crystal & space group & case & theory & remark & result \\
\hline
Zr$_{2}$Ta$_{2}$CN & P2/m, monoclinic & - & SG4 & - & mean density of states in a window of roughly ±0.2 eV centred on E$_{F}$ 0.562 states/eV per atom \\
GaBrCl$_{2}$ & P1, triclinic & - & HSE06+D3 & - & mass per unit volume 3.595 g/cm³; nearest-neighbor distance averaged over all atoms 2.404 Å; lattice parameter along the a axis 6.145 Å; b-axis length 6.151 Å; c 6.510 Å; average nearest-neighbor distance at the 6-coordinate Ga site 2.423 Å \\
BeZn$_{3}$S$_{2}$Te$_{2}$ & Amm2, orthorhombic & - & r²SCAN & - & V/N 22 Å^3/atom \\
La2CuGaSb & P4/mmm & - & r²SCAN & - & heat of formation -0.6 eV/atom \\
CsMg$_{4}$As$_{3}$ & P4/mmm, tetragonal & - & r²SCAN & - & CBM effective mass 0.36 mₑ \\
Sn2Sb2Te5 & Cm & - & r2SCAN+SOC & - & V/N 34 Å^3/atom \\
NbNi$_{2}$ & P6/mmm, hexagonal & in the MoNi$_{2}$ lattice & LAK & - & mean density of states in a window of roughly ±0.2 eV centred on E$_{F}$ 1.185 states/eV per atom; average v$_{F}$ 3.672 10⁵ m/s; largest single-site spin moment (m$_{max}$) 0.002 Bohr magnetons \\
La$_{3}$SbBiAs & C2/c, monoclinic & at p = 1.5 GPa & HISS+SOC & - & V/N 33 Å^3/atom \\
TaRu$_{2}$Ge & Fm$\bar{3}$m, cubic & - & rev-vdW-DF2 & - & mean density of states in a window of roughly ±0.2 eV centred on E$_{F}$ 1.411 states/eV per atom; average v$_{F}$ 1.957 10⁵ m/s \\
Y2Ru3Pt & R-3m & - & r²SCAN & without LO-TO splitting & ω$_{max}$(Γ) 248 cm-1 \\
β-PbO$_{2}$ & - & +1.5% biaxial strain parallel to (110), zero out-of-plane strain & PET-MAD-S 1.6+D3(BJ) (machine-learned potential) & - & strain energy per atom 7.682 meV per atom; mean biaxial stress (tension positive) 5.607 GPa \\
Mg2Be2SSe3 & P3m1 & - & PET-OMAD-S (machine-learned potential) & - & wavenumber of the lowest-lying optical phonon at the Brillouin zone centre (negative if imaginary) 35.29 cm-1 \\
PtRhAl$_{2}$ & I4/mmm, tetragonal & - & PET-OMat-S (machine-learned potential) & without LO-TO splitting & ω$_{max}$(Γ) 324 cm-1 \\
LuF$_{3}$ & Pm$\bar{3}$m, cubic & starting from the Pm-3m structure & r²SCAN & - & V/N 19 Å^3/atom \\
anti-ThCr2Si2-type Gd$_{2}$BiO$_{2}$ & - & under uniaxial strain of -0.5% in the [001] direction & r²SCAN & without LO-TO splitting & ω$_{max}$(Γ) 508 cm-1 \\
ZrMoN & P4/nmm, tetragonal & - & r2SCAN-L & - & V/N 14 Å^3/atom \\